Calculated properties

r2SCAN meta-GGA run on MnCo2Ga3 in P4/mmm, -2.4% biaxial strain in the (110) plane finished: theoretical bandgap = 0.00 eV
SevenNet-0 (machine-learned potential) run on ZnInMg5 in P4/mmm finished: ΔHf = -0.02 eV per atom